Calculated properties

| Formula | Symmetry | System | Functional | Result |
|---|---|---|---|---|
| Ga8Ir3Lu3 | Immm, #71 | - | DFT (r2SCAN) | rigidity modulus 56 GPa; modulus of elasticity 143 GPa |
| ordered Ta2.5Nb2.5Mo | C2/m, #12 | - | RPBE | RPBE adsorption energy of N -2.52 eV |
| (101) Ga2ZnTi surface | P4/mmm, #123 | - | DFT (r2SCAN) | work function φ 4.10 eV |
| In7Ag12Ba2 | P-6, #174 | neutral Ba-site vacancy, Ba-rich | DFT (r2SCAN) | E_f 2.73 eV |